Calculated properties

With HSE06+D3, we obtain for Al$_2$SeSBr$_2$ (Pm) an average distance between each Br atom and its closest neighbour of 2.229 Å.